formula; case; theory; minimum C–Ru separation [Å]; Bader charge on the carbon solute [e]; grain boundary expansion relative to the clean boundary, measured along the boundary normal [Å]
C at the (11-23)[1-100] symmetric tilt grain boundary in hcp Ru; interstitial, 1.21 solute atoms per nm²; r²SCAN; 1.98; -0.81; 0.06